Simulation summary

- Mg3Pt (P63cm, hexagonal): r2SCAN intensity reflection coefficient at 450 nm 65 %, intensity reflection coefficient at 550 nm 64 %, intensity reflection coefficient at 633 nm 63 %, intensity reflection coefficient at 650 nm 63 %
- V2Zn3 (I4/mmm, tetragonal): r2SCAN (remark: metallic, and in good metals electrons carry most of the heat) bulk-to-shear modulus ratio 1.79, longitudinal acoustic velocity 5.26 km/s, transverse elastic wave velocity vt 2.98 km/s, Debye velocity 3.31 km/s, θD 411 K, minimum lattice thermal conductivity 1.1 W/(m·K)
- NaCe2Br6 (P-31m): r2SCAN+U mean Bader charge on sodium atoms 0.89 e, mean Bader charge on cerium atoms 1.81 e, mean Bader charge on bromine atoms -0.75 e
- Zr2CoNi6 (C2/m, monoclinic): r2SCAN elastic stiffness C44 68.6 GPa, elastic stiffness C55 64.9 GPa, elastic stiffness C66 69.9 GPa, elastic stiffness C15 -14.4 GPa, elastic stiffness C25 24.0 GPa, elastic stiffness C35 -4.4 GPa
- Pd4Pt3Cu (C2/m, monoclinic): r2SCAN average atomic basin volume of palladium from Bader analysis 14.3 Å3, average atomic basin volume of platinum from Bader analysis 16.5 Å3, average atomic basin volume of copper from Bader analysis 10.9 Å3
- YRhF7 (P21/c): r2SCAN net magnetization 0.00 Bohr magnetons per atom
- C12H14N2O4SZn (P-1, triclinic): r2SCAN+rVV10 nitrogen 2p occupation number per atom 3.5, centroid of the occupied N 2p PDOS (E_VBM = 0) -4.83 eV, hydrogen 1s occupation number per atom 0.6, centroid of the occupied H 1s PDOS (E_VBM = 0) -5.80 eV, zinc 3d occupation number per atom 9.9, centroid of the occupied Zn 3d PDOS (E_VBM = 0) -4.90 eV
- Mn4GeS8 (F222, orthorhombic): r2SCAN hole density-of-states effective mass 4.2 m0, effective density of states in the valence band at 300 K 2.1e+20 per cm³, VB1–VB2 splitting in the spin channel of the VBM 0.51 eV
- Ca2Au4Al3Sn (P-4m2): r2SCAN intensity reflection coefficient at 450 nm 54 %, intensity reflection coefficient at 550 nm 69 %, intensity reflection coefficient at 633 nm 68 %, intensity reflection coefficient at 650 nm 66 %
- RbP5 (Pmc21, orthorhombic): r2SCAN+rVV10 cell volume per atom 25.2 Å³ per atom
- Rh2NiGe (Fm-3m, cubic): HSE06 calculated band gap Eg 0.00 eV
- ThPN3 (Cmcm, orthorhombic): r2SCAN mean Bader charge on thorium atoms 2.65 e, mean Bader charge on phosphorus atoms 3.59 e, mean Bader charge on nitrogen atoms -2.08 e
- KBiCdBr6 (P-31c, trigonal): r2SCAN+rVV10 E(VB) − E(VB−1) 0.00 eV
- Sc2TaPt9 (P4/mmm, tetragonal): r2SCAN ε2^inter(3 eV) 27, ε2^inter(5 eV) 8.4
- La3SnN (P63/mmc, hexagonal): r2SCAN+rVV10 nearest-neighbour bond length d(La–N) 2.53 Å, nearest-neighbour bond length d(La–Sn) 3.56 Å
- Ba3PtO5 (P4/mbm): HSE06 calculated direct band gap 0.26 eV
- FeTa2Se4 (C2/m, monoclinic): r2SCAN K0 86 GPa
- Y3Pd8Au (R3m): r2SCAN g(EF) 0.49 per eV per atom
- Zn2Sn3O8 (C2/m, monoclinic): HSE06 calculated direct band gap 3.28 eV, calculated electronic band gap Eg with SOC included 3.28 eV, calculated direct gap Eg,dir with spin-orbit coupling included 3.28 eV
- Ti3SiO (Cmcm): r2SCAN K0 182 GPa
- BaAl3Ge2 (C2/m, monoclinic): r2SCAN C_abs/V of a small sphere in water (400–700 nm) 8.4 μm²/μm³, C_abs/V of a small sphere in water (700–1350 nm) 4.1 μm²/μm³
- GaSb3Se6 (Cmc21, orthorhombic): r2SCAN+rVV10 calculated dE_g^dir/d ln V 1.32 eV, K 18.6 GPa
- Sc3N2S (P63/mmc): r2SCAN unscreened intraband plasma energy 3.49 eV, unscreened plasma energy (minimum over polarisation directions) 0.67 eV, position of the lowest plasmon resonance 14.38 eV, threshold photon energy ħω_ib for interband absorption 0.81 eV, localized surface plasmon resonance quality factor −ε1/ε2 at 633 nm 0.35, solar absorptance of an opaque sample 60 %
- BaZnIn3 (I4mm, tetragonal): r2SCAN (remark: metallic, and in good metals electrons carry most of the heat) κe (Wiedemann–Franz, 300 K) 36 W/(m·K), bulk-to-shear modulus ratio 1.73, longitudinal acoustic velocity 3.41 km/s, transverse elastic wave velocity vt 1.95 km/s, Debye velocity 2.17 km/s, θD 214 K, minimum lattice thermal conductivity 0.45 W/(m·K)
- BaCa2Si6 (Immm): r2SCAN elastic stiffness C44 56.2 GPa, elastic stiffness C55 34.6 GPa, elastic stiffness C66 23.1 GPa
- CoTi3Sn2(PO4)6 (P1, triclinic): HSE06 calculated direct band gap 3.23 eV, calculated electronic band gap Eg with SOC included 3.22 eV
- ScRhSb (F-43m, cubic): r2SCAN intensity reflection coefficient at 450 nm 48 %, intensity reflection coefficient at 550 nm 38 %, intensity reflection coefficient at 633 nm 32 %, intensity reflection coefficient at 650 nm 30 %
- Na3MnCr3O8 (R-3m, rhombohedral): HSE06 highest Mn on-site moment magnitude within atom-centered spheres 2.71 Bohr magnetons, highest Cr on-site moment magnitude within atom-centered spheres 2.47 Bohr magnetons
- CaTiMo(PO4)3 (R3c, rhombohedral): r2SCAN+U electric field gradient (EFG) Vzz at calcium nuclei -4.59 ×10²¹ V/m², asymmetry parameter of the electric field gradient at Ca 0.00, magnitude of the Ca quadrupole coupling constant 4.53 MHz, position of the highest-frequency peak in the calcium NQR spectrum 0.971 MHz, electric field gradient (EFG) Vzz at titanium nuclei -0.38 ×10²¹ V/m², asymmetry parameter of the electric field gradient at Ti 0.00
- Y2Pd5Cu2Zn (P4/mbm, tetragonal): r2SCAN Drude plasma energy ħΩ_p 3.34 eV, rms band velocity at the Fermi level 4.39 ×10⁵ m/s, λ × ρ0 21.4 ×10⁻¹⁶ Ω m², plasma frequency along the direction where it is lowest 2.67 eV, Drude plasma energy (maximum over directions) 4.38 eV, resistivity–mean free path product along the best axis 13.7 ×10⁻¹⁶ Ω m²
- Ni2CuAu (I-4m2, tetragonal): r2SCAN cell volume per atom 12.5 Å³ per atom
- Y5Cu2Ag (I4/mcm, tetragonal): r2SCAN average atomic basin volume of yttrium from Bader analysis 20.2 Å3, average atomic basin volume of copper from Bader analysis 29.2 Å3, average atomic basin volume of silver from Bader analysis 38.5 Å3